1. InSe, sheet, two layers, turned 180°, Se over In: DFT-PBEsol E_vac − E_VBM 5.51 eV